Computed values

| compound | symmetry | method | incompressibility [GPa] |
|---|---|---|---|
| GaCuSc₂ | P4/mmm | PET-OMAD-S (machine-learned potential) | 85 |
| La₂MgO₄ | Imma | HSE06 hybrid DFT | 97 |
| TiNaRb₂OF₅ | I4mm | DFT (PBEsol) | 43 |
| ordered Mg₀.₄Hg₀.₆Te | I-4m2 | SevenNet-l3i5 (machine-learned potential) | 34 |